Simulation summary

We ran HSE06 on a neutral Rh-on-Y antisite (Rh_Y) in trigonal Y2RhGa6 (P-3) (27-atom supercell, elemental reference states) (remark: doubtful: it includes the strain energy of another functional's geometry) and found that its defect formation energy is 1.50 eV.